* CaIr2O6 [P-31m], (11-20) surface, 10.5 Å film: DFT (PBEsol) computed band gap E_g 0.00 eV
* NbTaW7 [Fmm2]: MACE-MPA-0 (machine-learned potential) volume 16.5 Å3/atom
* B2 YRh [Pm-3m]: PET-OMat-S (machine-learned potential) aggregate compressional wave velocity V_P 4.572 km s⁻¹, polycrystalline transverse sound velocity 2.352 km s⁻¹, Debye temperature derived from elastic moduli 287.9 K
* AsPtSb (010) [P21/c], 9.4-Å-thick slab: PET-OMAD-S (machine-learned potential) surface energy σ 1.00 J m⁻²